DFT results

compound	symmetry	system	method	remark	result
Mo₃CrAl₂C₂	P3m1, no. 156	[11̄00]–[112̄0] shear strain: +6.75%	DFT (LDA)	-	mean density of states in a window of roughly ±0.2 eV centred on E_F 0.709 states/eV per atom
Au₅SnSb	P4/mmm, no. 123	-	vdW-DF-cx	-	mean density of states in a window of roughly ±0.2 eV centred on E_F 0.412 states/eV per atom
WSnS₂Se₂	R3m, no. 160	at 1.5 GPa	rev-vdW-DF2	-	mean density of states in a window of roughly ±0.2 eV centred on E_F 0.314 states/eV per atom
CsKBi₃	Fmmm, no. 69	-	MS-PBEl	-	mean density of states in a window of roughly ±0.2 eV centred on E_F 0.268 states/eV per atom
VCo2	Immm	-	DFT-r2SCAN	doubtful	mean density of states in a window of roughly ±0.2 eV centred on E_F 0.842 states/eV per atom; Fermi-surface average of v_F 3.385 10⁵ m/s; near-E_F spin polarization -24.77 %; G_H 85.16 GPa; Hill Young's modulus E_H 223.6 GPa; max. atomic spin moment m_s 1.557 Bohr magnetons
V₃Ge	Pm3̄n, no. 223	same cell size and shape as V₃Sn	TM	-	mean density of states in a window of roughly ±0.2 eV centred on E_F 1.568 states/eV per atom
Rh₂RuAl₄	R3m, no. 160	-	DFT-r2SCAN	doubtful: the average over energy may be far from the value at the Fermi level itself, and can even change the other way	mean density of states in a window of roughly ±0.2 eV centred on E_F 0.600 states/eV per atom
NbS₂	R3̄m, no. 166	-	HSE12s	-	mean density of states in a window of roughly ±0.2 eV centred on E_F 0.545 states/eV per atom; Fermi-surface average of v_F 4.946 10⁵ m/s
In4GaP4Bi	R3m	-	SCAN+rVV10	-	mean density of states in a window of roughly ±0.2 eV centred on E_F 0.109 states/eV per atom
NbCo₄Al₃	I4/mmm, no. 139	-	SCAN+rVV10	-	mean density of states in a window of roughly ±0.2 eV centred on E_F 0.281 states/eV per atom; near-E_F spin polarization 40.13 %; max. atomic spin moment m_s 0.763 Bohr magnetons
ZrSnSe4	-	sheet, +0.5% biaxial strain in its plane	DFT-r2SCAN	-	mean density of states in a window of roughly ±0.2 eV centred on E_F 0.123 states/eV per atom; E_strain 0.416 meV per atom; mean normal membrane stress (tension positive) 0.371 N/m
MgCuSTe	P4/mmm, no. 123	-	DFT-r2SCAN	-	mean density of states in a window of roughly ±0.2 eV centred on E_F 0.413 states/eV per atom; Fermi-surface average of v_F 4.965 10⁵ m/s
TaPd3	Pmmn	-	LDA (VWN)	-	mean density of states in a window of roughly ±0.2 eV centred on E_F 0.541 states/eV per atom
SrAg₂Sn₃	P6/mmm, no. 191	-	PBEsol+D3(BJ)	-	mean density of states in a window of roughly ±0.2 eV centred on E_F 0.350 states/eV per atom
Au₃Sb	Pm3̄m, no. 221	-	DFT-HSE06	-	mean density of states in a window of roughly ±0.2 eV centred on E_F 0.281 states/eV per atom; Fermi-surface average of v_F 11.00 10⁵ m/s
BaAg₂AlS₄	I4̄2m, no. 121	-	r2SCAN+SOC	-	mean density of states in a window of roughly ±0.2 eV centred on E_F 0.390 states/eV per atom